Calculated properties

compound, system, theory, remark, transition level above valence band of amorphous In3GaZn2O8 (+2/+1) [eV], transition level above valence band of amorphous In3GaZn2O8 (+2/0) [eV]
Ge on In's site with added H near the interface of amorphous HfO2 on amorphous In3GaZn2O8, 3.3 Å into the amorphous In3GaZn2O8 from interface 1, HSE06, one site in one model; one charge is only metastable; the glass itself may hold the carrier; its depth differs with its charge; this method missed its lab check, 3.13, 2.38